Computed values

Compound	Symmetry	Case	Theory	Average strain perpendicular to the loading direction [%]
GaMo4GeC2	P-6m2	uniaxial strain ε = -1.5% along [0001]	r2SCAN	0.618
AlB2-type CrB2	-	uniaxial strain ε = -1% along [0001]	PBEsol	0.189